First-principles data

When Tl4In3AlS8 (P63/mmc) is calculated with a search for surface states (r2SCAN+rVV10) (remark: a narrow gap among heavy atoms, without spin-orbit coupling), the calculated energy depth to which empty surface states extend into the bandgap is 0.00 eV, the calculated intrusion of filled surface bands into the bulk gap is 0.00 eV and the calculated energy range of the band gap covered by surface states is 0.00 eV.
When CaPbS2 (Fd-3m) is calculated with a search for surface states (r2SCAN+rVV10), the calculated energy depth to which empty surface states extend into the bandgap is 0.00 eV, the calculated intrusion of filled surface bands into the bulk gap is 0.00 eV and the calculated energy range of the band gap covered by surface states is 0.00 eV.
When MgHg4S5 (I-4m2) is calculated with a search for surface states (r2SCAN+rVV10) (remark: may differ on a face or cut of like energy; a narrow gap among heavy atoms, without spin-orbit coupling), the calculated energy depth to which empty surface states extend into the bandgap is 0.00 eV, the calculated intrusion of filled surface bands into the bulk gap is 0.00 eV and the calculated energy range of the band gap covered by surface states is 0.00 eV.
We ran a search for surface states (r2SCAN) on ZnAl2P2S (P3m1) and found that its calculated energy depth to which empty surface states extend into the bandgap is 0.38 eV, its calculated intrusion of filled surface bands into the bulk gap is 0.00 eV and its calculated energy range of the band gap covered by surface states is 0.38 eV.
We ran a search for surface states (r2SCAN) on ZnInGaP4H4 (P-42_1m) and found that its calculated energy depth to which empty surface states extend into the bandgap is 0.00 eV, its calculated intrusion of filled surface bands into the bulk gap is 0.00 eV and its calculated energy range of the band gap covered by surface states is 0.00 eV.
When tetragonal Bi4Ti3O12 is calculated with a search for surface states (r2SCAN) (remark: a learned potential puts a cut that couldn't be used 0.13 J/m² lower; the crystal distorts in a learned potential), the calculated energy depth to which empty surface states extend into the bandgap is 0.00 eV, the calculated intrusion of filled surface bands into the bulk gap is 0.00 eV and the calculated energy range of the band gap covered by surface states is 0.00 eV.
When Mg23ZnSb4As4N8 (P4/mmm) is calculated with a search for surface states (r2SCAN) (remark: may differ on a face or cut of like energy; a learned potential puts a cut that couldn't be used 0.21 J/m² lower), the calculated energy depth to which empty surface states extend into the bandgap is 0.34 eV, the calculated intrusion of filled surface bands into the bulk gap is 0.33 eV and the calculated energy range of the band gap covered by surface states is 0.67 eV.
When chalcopyrite MgSiAs2 is calculated with a search for surface states (r2SCAN) (remark: may differ on a face or cut of like energy), the calculated energy depth to which empty surface states extend into the bandgap is 0.43 eV, the calculated intrusion of filled surface bands into the bulk gap is 0.00 eV and the calculated energy range of the band gap covered by surface states is 0.43 eV.